Formula; Symmetry; System; Method; Remark; Result
AlYN2; P3m1; under biaxial strain of -1.5% in the (10-10) plane; r²SCAN; -; "c-axis lattice parameter 5.400 Å; density 4.255 g cm⁻³; mean NN distance 1.964 Å; shortest center-to-vertex distance in the Y coordination polyhedron 2.139 Å; longest Y–X distance (X = first-shell neighbor) 2.327 Å; εzz (z normal to the (10-10) plane) 1.594 %"
CaBa2SbBr2Cl; P4/mmm; at the lattice parameters of Sr2CaSbBr2Cl; HSE06; without LO-TO splitting; ω_max(Γ) 184 cm-1
Al2InP3; P3m1; at a pressure of 2 GPa; r²SCAN; -; "lowest zone-centre optic mode frequency (negative when imaginary) 67.08 cm-1; average lattice thermal conductivity at 300 K 37.75 W/(m K); lattice thermal conductivity κ⊥ (normal to c) at 300 K 45.85 W/(m K); lattice thermal conductivity κL along c at 300 K 21.56 W/(m K); mean phonon thermal conductivity κph at 300 K, excluding phonon-isotope scattering 37.84 W/(m K)"
TaLaBa2O6; R-3; +2.4% [1-100] uniaxial strain; r²SCAN; doubtful: the cells may differ in a second way, such as a distortion that only some of them made, so their differences needn't come from the stated change; σ_uniaxial (tensile > 0) 2.942 GPa
PtAu; Pmmn; -; PBEsol; -; average volume per atom 16 Å³/atom
AgCuTl2S4; I-42m; +2.4% biaxial strain in the (001) plane; r²SCAN; without LO-TO splitting; ω_max(Γ) 284 cm-1
Mn5Ga; Cmmm; -; PBEsol; -; B0 225 GPa
sodium nickel oxide; P21/c; +3% [100]/[010] shear strain; PET-OMat-S (machine-learned potential); -; "E(ε) − E(0) 1.568 meV per atom; shearing stress 1.631 GPa"
ordered Cd2PbSe1.5S0.5Te; C2; -; GLLB-SC; -; calculated electronic band gap 1.9 eV
Ag2BaGe3; P6/mmm; -; LDA; -; enthalpy of formation -0.2 eV per atom
Ni3PtSi8; Pm-3m; -; LAK; -; average volume per atom 14 Å³/atom
CrMo3; Immm; under biaxial strain of +1% in the (001) plane; SevenNet-0 (machine-learned potential); doubtful: it relaxed to a cell whose proportions differ from the given one's by over 8%; lowest zone-centre optic mode frequency (negative when imaginary) 112.5 cm-1